DFT results

monoclinic FO3SbSe [P21/m, monoclinic] / HSE06 / ε_inf 3.50 / n 1.87 / birefringence Δn 0.323 / reflectance in the transparent region below the gap 0.092 / electronic dipole polarizability 10.6 Å³ per formula unit
tetragonal BaMn2P2 [I4/mmm, tetragonal] / HSE06 / ε_inf 9.82 / n 3.13 / birefringence Δn 0.196 / reflectance in the transparent region below the gap 0.266 / electronic dipole polarizability 19.0 Å³ per formula unit
TlSmTe2 [R-3m] / r²SCAN+rVV10 (remark: 4f levels left out) / ΔE_hull 0.0 meV per atom / crystallographic density Dx 7.22 g/cc / formation energy with SOC -1.215 eV per atom [lab value: density 7.08 g/cm³ (α-NaFeO2 type, X-ray density)]
monoclinic Al4BaO7 [C2/c, monoclinic] / r2SCAN / ε_inf 2.72 / ε0 − ε∞ 4.73 / n 1.65 / birefringence Δn 0.035 / reflectance in the transparent region below the gap 0.060 / electronic dipole polarizability 14.4 Å³ per formula unit
orthorhombic AlB4H16K [Fddd, orthorhombic] / r2SCAN (remark: without LO-TO splitting) / top zone-centre optical mode 2585 cm^-1
monoclinic F6KRb2Y [P21/c, monoclinic], conduction electrons / HSE06+SOC / thermopower at 900 K for a doping level of 1e+18 cm⁻³ -556 μV/K / thermopower at 900 K for a doping level of 1e+19 cm⁻³ -359 μV/K / thermopower at 900 K for a doping level of 1e+20 cm⁻³ -174 μV/K
trigonal Ag2S6Sc2Ti [P-31m, trigonal], T = 300 K / r2SCAN / phononic part of the thermal conductivity for heat flow along the crystallographic a axis 1.4 W m-1 K-1 / κph ∥ b 1.4 W m-1 K-1 / κL along c 0.52 W m-1 K-1
tetragonal CuInO3SSr2 [P4/nmm, tetragonal], free holes / HSE06+SOC / maximum PF/τ at 300 K 9.5 ×10¹⁰ W/(m K² s) / maximum PF/τ at 600 K 18 ×10¹⁰ W/(m K² s) / maximum PF/τ at 900 K 25 ×10¹⁰ W/(m K² s)